Computed values

[DFT-r2SCAN] BaO4 (C2/c), (100) surface, 4.9 Å film: ionization energy = 4.5 eV
[DFT-PBEsol] Tl2Cu2GeTe4 (Fmm2), (110) surface, 12.4 Å film: ionization energy = 4.9 eV
[DFT-PBEsol] ordered Ba2Si0.5Ge0.5 (R-3m), (11-20) surface, t_film = 5.5 Å: ionization energy = 2.3 eV
[DFT-PBEsol] WTe2, sheet: ionization energy = 4.7 eV
[SCAN] Sn4SSe7 (Cm), sheet, 1 layer (remark: doubtful): ionization energy = 6.3 eV
[sX-LDA] LiTlSe2 (I-42d), (110) surface, t_film = 8.4 Å: ionization energy = 6.5 eV
[GAM] gray As (R-3m), sheet, 1 layer: ionization energy = 5.4 eV
[DFT-HSE06] ordered In0.25Ga0.75Se, neutral Vac_Se center (site 2 of 4) in a sheet, 32 atoms per supercell (remark: doubtful): ionization energy = 5.9 eV
[DFT (LDA)] PdTl2Br2Cl4 (I4/mmm), (100) surface, t_film = 10.4 Å: ionization energy = 7.0 eV
[rev-vdW-DF2] WSSe (Pmma), isolated sheet, 1-layer-thick film: ionization energy = 5.5 eV
[DFT (LDA)] Rb2NiSb2, film with its surfaces parallel to the (100) planes, thickness: approx. 7 Å, indexing: ordered cell, substitution: P for outermost Sb: ionization energy = 2.1 eV
[DFT-PBEsol] Cs2SrSn2S4 (C2/m), (110) surface, 7.9 Å film: ionization energy = 4.3 eV
[DFT (LDA)] Sr2Zr3O8 (C2/m), (110) surface, 11.2 Å film: ionization energy = 5.5 eV
[DFT-HSE06] KNaSmTaO5 (P4/nmm), (100) surface, 5.7 Å film: ionization energy = 6.0 eV
[DFT-PBEsol] BaSr2O3 (Immm), (100) surface, t_film = 9.2 Å: ionization energy = 2.9 eV
[r2SCAN+D3(BJ)] HfZr4Se10 (C2/m), sheet, 1 layer: ionization energy = 6.0 eV
[DFT-HSE06] KCuTe (P-6m2), (11-20) surface, t_film = 15.4 Å: ionization energy = 4.2 eV
[DFT-HSE06] Tl2CdGeS4 (I-42m), (001) surface, t_film = 16.2 Å: ionization energy = 5.8 eV
[DFT-HSE06] RbY2TlS4 (P-6m2), (11-20) surface, 4.0 Å film: ionization energy = 5.9 eV
[DFT (LDA)] K2CdGeSe4, (100) film, about 8 Å thick (on the ordered crystal's own axes): ionization energy = 5.6 eV
[DFT-PBEsol] Cs3H2F (Immm), (001) surface, t_film = 19.6 Å: ionization energy = 2.9 eV
[DFT-r2SCAN] Ag3PSe4 (Pmn2_1), (100) surface, t_film = 3.9 Å: ionization energy = 5.5 eV
[DFT-PBEsol] HfZr2SiC4 (P3m1), (11-20) surface, 8.6 Å film: ionization energy = 3.4 eV
[rVV10] YZnPS (R-3m), sheet, 1 layer: ionization energy = 6.3 eV
[DFT-HSE06] RhNbO4, (001) film, about 13 Å thick (on the ordered crystal's own axes), with S for the outermost O: ionization energy = 6.4 eV
[DFT-r2SCAN] Ra2Si (Fm-3m), (110) surface, 11.4 Å film: ionization energy = 2.4 eV
[r2SCAN+rVV10] CsAcS2 (R-3m), (11-20) surface, t_film = 8.9 Å: ionization energy = 4.3 eV
[DFT-HSE06] MgCuAs, (11-20) film, about 8 Å thick (on the ordered crystal's own axes), with Cd for the outermost Mg: ionization energy = 4.9 eV
[PBEsol+D3] CuInS2 (Pnma), (100) surface, t_film = 12.8 Å: ionization energy = 5.7 eV; vs experiment: CuInS2 (I-42d): ionisation energy = 5.05 eV
[rSCAN] ordered Mg0.5Hg0.5S (Pmc2_1), (010) surface, t_film = 21.0 Å: ionization energy = 6.5 eV
[DFT-HSE06] orthorhombic-I ZrO2 (Pbca), (010) surface, 5.0 Å film: ionization energy = 8.2 eV
[DFT-PBEsol] BaVSn2F8 (P-1), (010) surface, t_film = 11.0 Å: ionization energy = 2.8 eV